## indium-doped ZrO2 in the polar Pca2_1 phase, In on 6.25% of cation sites with compensating V_O on 1.56% of O sites, (001) film at -2% biaxial strain, one quasi-random Zr30In2O63 cell, uniform polarization reversal through the tetragonal structure
r2SCAN+rVV10 results
mean anion–cation relative displacement: 0.571 Å
effective charge of an anion over its travel: -2.05 e

## polar orthorhombic (Pca21) Hf0.5Zr0.5O2 with Ba on 3.12% of the cation sites and compensating vacancies on 1.56% of the O sites, (001) film at -1% biaxial strain, one quasi-random Zr16Hf15BaO63 cell, uniform polarization reversal with oxygen crossing the cation planes, through Pbcm
r2SCAN+rVV10 results
mean anion–cation relative displacement: 0.662 Å
effective charge of an anion over its travel: -2.01 e

## polar Pca2₁ phase of HfO2 with 12.5 cat.% Al and 6.25 cat.% W, stress-free, one quasi-random Hf26Al4W2O64 cell, uniform polarization reversal with oxygen crossing the cation planes, through Pbcm
r2SCAN+rVV10 results
mean anion–cation relative displacement: 0.814 Å
effective charge of an anion over its travel: -2.05 e

## gadolinium-doped HfO2 in the polar Pca2_1 phase, Gd on 12.5% of cation sites with compensating V_O on 3.12% of O sites, (001) film at -2% biaxial strain, one quasi-random Hf28Gd4O62 cell, uniform polarization reversal with the polar and spacer layers swapping roles
r2SCAN+rVV10 results
remark: includes an atom's hop to another site
mean anion–cation relative displacement: 0.483 Å
effective charge of an anion over its travel: -2.05 e